## CsRb4Fe3O6 in I-42d
PBE+U results
formation energy from the elements: -1.56 eV/atom

## HfMo2WN2 in P4mm
LAK results
remark: doubtful: it includes the strain energy of another functional's geometry
formation energy from the elements: -0.62 eV/atom

## orthorhombic Nb3HfO8 in Pmm2
GGA-PBE results
formation energy from the elements: -2.62 eV/atom

## trigonal CdSn2Te3 in P-3m1
GGA-PBE results
formation energy from the elements: -0.28 eV/atom

## monoclinic Ag3V4LuO12 in C2/m
PBE+U results
formation energy from the elements: -2.06 eV/atom

## Li2GeWO6 in P4/m
GGA-PBE results
remark: doubtful: it includes the strain energy of another functional's geometry
formation energy from the elements: -1.93 eV/atom

## monoclinic HgAgAsS3 in Cc
PET-MAD-S 1.6 (machine-learned potential) results
formation energy from the elements: -0.22 eV/atom

## Pb3Hg2S5 in C2/m
GGA-PBEsol results
formation energy from the elements: -0.33 eV/atom

## orthorhombic Sn2SrBa3O8 in Amm2
GGA-PBEsol results
formation energy from the elements: -2.49 eV/atom

## orthorhombic SnCu4CoSm in Pnma
GGA-PBE results
formation energy from the elements: -0.19 eV/atom

## tetragonal SnCaO3 in P4mm
r²SCAN results
formation energy from the elements: -2.41 eV/atom

## trigonal GaAlCu2O4 in P-31m
GGA-PBEsol results
formation energy from the elements: -1.75 eV/atom

## tetragonal SnCr2PbO6 in P4mm
r²SCAN results
remark: doubtful: it includes the strain energy of another functional's geometry
formation energy from the elements: -1.74 eV/atom

## HfPtS4 in P2/m
rSCAN results
remark: doubtful: it includes the strain energy of another functional's geometry
formation energy from the elements: -1.04 eV/atom

## tetragonal In2AgIrBa in I4mm
r²SCAN results
formation energy from the elements: -0.31 eV/atom

## hexagonal VIn2CS in P-6m2
GGA-PBE results
remark: doubtful: it includes the strain energy of another functional's geometry
formation energy from the elements: 0.22 eV/atom

## LiBa3N in P63/mmc
PET-OMat-S (machine-learned potential) results
formation energy from the elements: -0.26 eV/atom

## InS in P63/mmc, started as wurtzite
rev-vdW-DF2 results
remark: doubtful: it includes the strain energy of another functional's geometry
formation energy from the elements: -0.41 eV/atom
measured: InS (Pnnm): formation enthalpy -138.1 kJ/mol (298.15 K)

## tetragonal MoZrSe8 in P422
LDA results
remark: doubtful: it includes the strain energy of another functional's geometry
formation energy from the elements: -0.57 eV/atom

## monoclinic Zn6MgO7 in C2/m
GGA-PBEsol results
formation energy from the elements: -1.59 eV/atom

## Hf2ZrSiO8 in Pmm2
r²SCAN results
formation energy from the elements: -3.20 eV/atom

## HfTa2Nb2C5 in Cm
r²SCAN results
remark: doubtful: it includes the strain energy of another functional's geometry
formation energy from the elements: -0.81 eV/atom

## tetragonal Mn2CuAgAs2 in P-4m2
SevenNet-l3i5 (machine-learned potential) results
formation energy from the elements: 0.03 eV/atom

## Gd6Cd8Zn15 in Fm-3m
PBE+U results
formation energy from the elements: -0.20 eV/atom